According to r²SCAN, NbRu3Co2 in P-6m2 (remark: without LO-TO splitting) has a maximum zone-center phonon frequency (no LO-TO splitting) of 261 cm⁻¹.
According to PBEsol+U, orthorhombic MgVO3 in Cmcm (-1% uniaxial strain along [001]) has a maximum spin magnetic moment on a single atom of 1.038 μ_B.
According to TM, trigonal Y2Pt3PdAl2 in P3m1 has a mean density of states in a window of roughly ±0.2 eV centred on E_F of 0.547 states/eV per atom.
At the r²SCAN level, tetragonal Ag2InBSe4 in I-4 shows a m_e* of 0.11 m_e.
As measured, MgSiO3 (enstatite, Pbca) has a Debye temperature of 731 K (298 K, from elastic constants, from room-temperature elastic moduli). According to r²SCAN, LiNbO3-type magnesium metasilicate has an elastic Debye temperature θ_D of 1023 K.
According to MACE-MPA-0 (machine-learned potential), tetragonal Y2SnN2 in I4/mmm (remark: doubtful: it relaxed to a cell whose proportions differ from the given one's by over 8%) has a VRH shear modulus G of 25.55 GPa, an aggregate Young's modulus Y (VRH) of 67.45 GPa, a C11 of 242.7 GPa, a C12 of 48.32 GPa, a C13 of 39.62 GPa and a C33 of 38.36 GPa.
At the HSE06+D3(BJ) level, trigonal Ga5Al3TeSe7 in P3m1 (-2.25% biaxial strain in the (0001) plane, other dimensions held) shows a calculated direct band gap of 1.567 eV, an E_strain of 10.53 meV/atom and an avg. in-plane stress (+ = tension) of -3.236 GPa.
According to r²SCAN, Cd2Zn5STe6 in R3m has a hole effective mass (harmonic mean over directions) of 0.317 m_e.
At the PBEsol level, trigonal InAl5AsSb5 in P3m1 (+3% biaxial strain in the (11-20) plane, other dimensions held) (remark: without LO-TO splitting) shows a maximum zone-center phonon frequency (no LO-TO splitting) of 328 cm⁻¹.
According to r²SCAN, triclinic SnPbGeCSi8 in P1 has a ΔE_f of 0.24 eV/atom.
According to PET-MAD-S 1.6 (machine-learned potential), rhombohedral CdZn3STe3 in R3m has a lowest optical-branch frequency at the BZ center (negative for an imaginary mode) of 52.22 cm⁻¹.
According to WC, Y2CuAu in Fm-3m has a mean density of states in a window of roughly ±0.2 eV centred on E_F of 0.567 states/eV per atom and a Fermi-surface average of v_F of 4.372 10⁵ m/s.